Ti8C2N3 (space group C2/m) / hybrid DFT (HSE06) / calculated energy band gap: 0.00 eV